Calculated properties

According to DFT (PBEsol), Al<sub>3</sub>InP<sub>3</sub>Sb (Pmm2, #25) (under uniaxial strain of +1% in the [001] direction) has an average electron effective mass of 0.30 m_0. At the DFT (LDA) level, Cd<sub>2</sub>SSe (P3m1, #156) (shear strain of +3.38% between the [11-20] and [1-100] directions) shows an average electron effective mass of 0.07 m_0. At the rSCAN level, S<sub>6</sub>Sr<sub>3</sub>Te (C2/m, #12) (remark: doubtful: the gap is so narrow that the bands may be inverted) shows an average electron effective mass of 0.60 m_0. According to TASK, C<sub>14</sub>H<sub>14</sub>N<sub>4</sub>O<sub>4</sub> (P-1, #2) (P = 1 GPa) (remark: doubtful) has an average electron effective mass of 3.02 m_0. According to DFT (PBEsol), BaCd<sub>2</sub>K<sub>2</sub>Te<sub>4</sub> (C2/m, #12) has an average electron effective mass of 0.20 m_0. According to SG4, C<sub>8</sub>H<sub>4</sub>N<sub>2</sub>S<sub>2</sub> (P2<sub>1</sub>/c, #14) (P = 4 GPa) (remark: doubtful) has an average electron effective mass of 3.90 m_0. According to DFT (PBEsol), Ca<sub>2</sub>SiTe<sub>4</sub> (P2<sub>1</sub>/m, #11) has an average electron effective mass of 0.35 m_0. At the DFT (PBEsol) level, B5PAs3Sb (R3m) shows an average electron effective mass of 0.32 m_0. According to mBJ, SnSiO4 (P312) (+3% biaxial strain in the (0001) plane) has an average electron effective mass of 0.89 m_0. According to DFT (r2SCAN), CdZn4S2Se3 (Imm2) has an average electron effective mass of 0.15 m_0. According to DFT (PBEsol), MgInGaSiO6 (R3) has an average electron effective mass of 0.30 m_0. At the PBEsol+D3(BJ) level, C<sub>22</sub>H<sub>12</sub>S<sub>2</sub> (P2<sub>1</sub>, #4) (shear strain of +3% between the [010] and [100] directions) (remark: doubtful: the cells may differ in a second way, such as a distortion that only some of them made, so their differences needn't come from the stated change) shows an average electron effective mass of 1.66 m_0. At the DFT (PBEsol) level, CaSnO<sub>3</sub> (calcium stannate) (R-3, #148) ((0001) biaxial strain, ε = -3%) shows an average electron effective mass of 0.38 m_0. At the DFT (LDA) level, SrSbS4 (P-1) (+3% biaxial strain in the (001) plane) shows an average electron effective mass of 0.49 m_0. At the DFT (r2SCAN) level, Y2SnTe4 (Cm) shows an average electron effective mass of 0.38 m_0. According to TASK, Sn2H7N3O2 (P-1) has an average electron effective mass of 1.51 m_0.